{"compound": "a free-standing (101) film of 4 cation layers cut from tetragonal (P42/nmc) Hf0.5Zr0.5O2", "system": "indexed on a 3.6 × 3.6 × 5.2 Å cell, Hf and Zr in alternate planes, bare", "method": "r²SCAN+rVV10", "remark": "this method missed its lab check", "percent change in the distance between cation planes 1 and 2 with respect to the bulk (counting from the side with the higher vacuum level) [%]": -1.9, "percent change in the distance between cation planes 2 and 3 with respect to the bulk (counting from the side with the higher vacuum level) [%]": -0.4, "percent change in the distance between cation planes 3 and 4 with respect to the bulk (counting from the side with the higher vacuum level) [%]": -2.0}
{"compound": "free-standing (001) slab of tetragonal (P42/nmc) HfO2 with 6 cation layers", "system": "hkl for a 3.6 × 3.6 × 5.2 Å cell, 2 O_ads (peroxo) per 25 Å² cell per side", "method": "r²SCAN+rVV10", "remark": "not checked against measurements; it may have no barrier to the lower form; only metastable", "percent change in the distance between cation planes 1 and 2 with respect to the bulk (counting from the side with the higher vacuum level) [%]": 1.9, "percent change in the distance between cation planes 2 and 3 with respect to the bulk (counting from the side with the higher vacuum level) [%]": 0.9, "percent change in the distance between cation planes 3 and 4 with respect to the bulk (counting from the side with the higher vacuum level) [%]": 0.3, "percent change in the distance between cation planes 4 and 5 with respect to the bulk (counting from the side with the higher vacuum level) [%]": 0.2, "percent change in the distance between cation planes 5 and 6 with respect to the bulk (counting from the side with the higher vacuum level) [%]": -0.2}
{"compound": "a free-standing (111) film of 5 cation layers cut from non-polar orthorhombic (Pbcn) ZrO2", "system": "indexed on a 5.0 × 5.6 × 5.2 Å cell, with 2 H2O taken up on each face per 48 Å² cell", "method": "r²SCAN+rVV10", "remark": "not checked against measurements; the Pbcn crystal isn't quite a minimum; it may have no barrier to the lower form; only metastable", "bulk-referenced out-of-plane strain between cation planes 1 and 2 (labeled from the surface, two-face average) [%]": 1.3, "bulk-referenced out-of-plane strain between cation planes 2 and 3 (labeled from the surface, two-face average) [%]": 0.9}